Simulation summary

1. InBP₂ (space group P4̄m2): MS2 V/N 17.7 Å3/atom
2. rock-salt hafnium mononitride (space group Fm3̄m), at 8 gigapascals: MS2 (remark: without LO-TO splitting) ω_max(Γ) 537 1/cm
3. BiMn₂VO₇ (space group Cm), -1% isotropic strain within the (001) plane: PBE unit cell dimension a 7.279 angstrom, b lattice parameter 7.052 angstrom, cell parameter along the c axis 5.435 angstrom, density 5.855 g/cc, mean nearest-neighbour distance 1.855 angstrom, shortest center-to-vertex distance in the Mn coordination polyhedron 1.890 angstrom
4. PbTiO3 (space group Amm2): TPSS calculated lowest direct bandgap 2.612 eV